Computed values

We ran r2SCAN meta-GGA on an O atom (bonded to 3 Ga; to 4 Ga without the defect; 2.88 Å from the defect) at an O vacancy with one H 3.9 Å away (charge -1; as H on metal; the missing O was bonded to 2 Ga and 2 Zn; the metals nearest to the vacant site are Ga at 1.4 Å, Ga at 1.7 Å, Ga at 2.1 Å, Ga at 3.0 Å and Ga at 3.6 Å) in amorphous Ga-Zn oxide (Ga:Zn = 5:1) (remark: such values missed their lab check; a learned potential made the glass; metals trap two of the electrons) and found that its ¹⁷O quadrupole coupling C_Q (eQV_zz/h) is 4.63 MHz and its quadrupolar asymmetry is 0.28.
We ran LAK on r2SCAN geometries on an O atom (bonded to 1 Ga and 2 Zn; 3.29 Å from the defect) at interstitial H (charge -1; as a hydroxyl; nearest metals Zn at 2.2 Å, Ga at 2.5 Å, Zn at 2.5 Å, Zn at 2.7 Å and Ga at 3.0 Å) in amorphous Ga-Zn oxide (Ga:Zn = 1:1) (remark: such values missed their lab check; a learned potential made the glass; metals trap two of the electrons) and found that its ¹⁷O quadrupole coupling C_Q (eQV_zz/h) is 4.96 MHz.
We ran r2SCAN meta-GGA on an O atom (bonded to 2 In and 1 Zn; to 3 In and 1 Zn without the defect; 1.68 Å from the defect) at interstitial H (charge -1; as a hydroxyl; nearest metals In at 2.4 Å, In at 2.7 Å, In at 2.7 Å, In at 2.8 Å and Zn at 2.8 Å) in amorphous In-Zn-O with In:Zn = 2:1 (remark: such values missed their lab check; a learned potential made the glass; the structure isn't a minimum in HSE06; it may ionize in a larger cell; metals trap two of the electrons, and in HSE06 such forms are almost never as stable as charge +1) and found that its ¹⁷O quadrupole coupling C_Q (eQV_zz/h) is -2.59 MHz and its quadrupolar asymmetry is 0.75.
We ran HSE06 on r2SCAN geometries on an O atom (bonded to 3 Ga; 3.66 Å from the defect) at interstitial H (charge -1; as a hydroxyl; nearest metals Ga at 2.4 Å, Ga at 2.5 Å, In at 2.6 Å, Ga at 3.0 Å and Ga at 3.1 Å) in amorphous In-Ga-O with In:Ga = 1:5 (remark: such values missed their lab check; a learned potential made the glass; metals trap two of the electrons, and in HSE06 such forms are almost never as stable as charge +1) and found that its ¹⁷O quadrupole coupling C_Q (eQV_zz/h) is 5.57 MHz.
When an O atom (bonded to 3 In and 1 Zn; 2.80 Å from the defect) at an O vacancy holding one H (charge -1; as H on metal; the missing O was bonded to 3 In and 1 Ga; nearest metals Ga at 1.6 Å, In at 1.8 Å, In at 2.3 Å, In at 2.7 Å and In at 3.4 Å) in amorphous indium gallium zinc oxide with an atomic ratio of In:Ga:Zn = 3:1:1 is calculated with HSE06 on r2SCAN geometries (remark: such values missed their lab check; a learned potential made the glass; metals trap two of the electrons, and in HSE06 such forms are almost never as stable as charge +1), the ¹⁷O quadrupole coupling C_Q (eQV_zz/h) is 2.43 MHz.
When an O atom (bonded to 2 Ga and 1 Zn; 3.43 Å from the defect) at an O vacancy (charge +2; the missing O was bonded to 1 Ga and 2 Zn; nearest metals Zn at 2.2 Å, Ga at 2.7 Å, Zn at 2.8 Å, Zn at 3.0 Å and Ga at 3.5 Å) in melt-quenched amorphous InGaZnO$_4$ (quench rate 3 K/ps) is calculated with LAK on r2SCAN geometries (remark: such values missed their lab check; a learned potential made the glass; includes a lasting rearrangement of the glass), the ¹⁷O quadrupole coupling C_Q (eQV_zz/h) is 5.29 MHz.
We ran LAK on r2SCAN geometries on an O atom (bonded to 4 Zn at 1.91 to 1.98 Å) in amorphous In-Ga-Zn oxide (In:Ga:Zn = 5:1:6) (defect-free, quenched sample 5) (remark: such values missed their lab check; a learned potential made the glass) and found that its ¹⁷O quadrupole coupling C_Q (eQV_zz/h) is 0.51 MHz.
We ran r2SCAN meta-GGA on an O atom (bonded to 2 Ga and 1 Zn; 2.81 Å from the defect) at interstitial H (charge +1; as a hydroxyl; nearest metals Ga at 2.4 Å, Zn at 2.4 Å, Zn at 2.5 Å, Zn at 2.9 Å and Zn at 3.0 Å) in amorphous Ga-Zn oxide (Ga:Zn = 1:2) (remark: such values missed their lab check; a learned potential made the glass; includes a lasting rearrangement of the glass) and found that its ¹⁷O quadrupole coupling C_Q (eQV_zz/h) is 3.89 MHz and its quadrupolar asymmetry is 0.51.
When an O atom (neighbours Zn at 1.88 Å (which has 4 O), Zn at 1.89 Å (4 O), Zn at 1.92 Å (3 O), Zn at 2.37 Å (4 O); 2.66 Å from the defect) at interstitial H (charge -1; as H on metal; nearest metals Zn at 1.7 Å, Zn at 1.7 Å, Zn at 3.1 Å, Zn at 3.1 Å and Zn at 3.3 Å) in amorphous indium gallium zinc oxide with an atomic ratio of In:Ga:Zn = 1:3:6 is calculated with LAK on r2SCAN geometries (remark: such values missed their lab check; a learned potential made the glass; usually not the lowest form at this charge), the ¹⁷O quadrupole coupling C_Q (eQV_zz/h) is 2.14 MHz and the quadrupolar asymmetry is 0.37.
When an O atom (bonded to 4 Zn; 2.65 Å from the defect) at an O vacancy holding one H (charge -1; as H on metal; the missing O was bonded to 2 In and 2 Zn; nearest metals Zn at 1.5 Å, In at 1.7 Å, Zn at 2.1 Å, In at 2.5 Å and In at 3.5 Å) in amorphous indium gallium zinc oxide with an atomic ratio of In:Ga:Zn = 2:1:3 is calculated with HSE06 on r2SCAN geometries (remark: such values missed their lab check; a learned potential made the glass; it may ionize in a larger cell; metals trap two of the electrons, and in HSE06 such forms are almost never as stable as charge +1; the sign means little, as η is near 1), the ¹⁷O quadrupole coupling C_Q (eQV_zz/h) is 1.26 MHz.
When an O atom (bonded to 1 In, 2 Ga and 1 Zn at 1.82 to 2.52 Å) in amorphous In-Ga-Zn oxide (In:Ga:Zn = 1:4:1) (defect-free, quenched sample 4) is calculated with LAK on r2SCAN geometries (remark: such values missed their lab check; a learned potential made the glass; the sign means little, as η is near 1), the ¹⁷O quadrupole coupling C_Q (eQV_zz/h) is 4.01 MHz.
We ran LAK on r2SCAN geometries on an O atom (bonded to 1 Ga and 3 Zn; 2.71 Å from the defect) at interstitial H (charge +1; as a hydroxyl; nearest metals Zn at 2.4 Å, Zn at 2.5 Å, Zn at 2.6 Å, Zn at 2.6 Å and Ga at 2.8 Å) in amorphous Ga-Zn-O with Ga:Zn = 1:5 (remark: such values missed their lab check; a learned potential made the glass) and found that its ¹⁷O quadrupole coupling C_Q (eQV_zz/h) is 3.25 MHz.